Computed values

the gas-phase reaction Sr(OtBu)2 → Sr(OtBu) + OtBu by PBE0-D3(BJ) -> length of the Sr-O bond to the dissociating ligand before dissociation 2.152 Å, total WMBO to the leaving ligand 0.33, relaxed force constant of the bond that breaks 201 N/m, Bader charge of the leaving ligand in the reactant -0.82 e, unrelaxed electronic dissociation energy 378 kJ/mol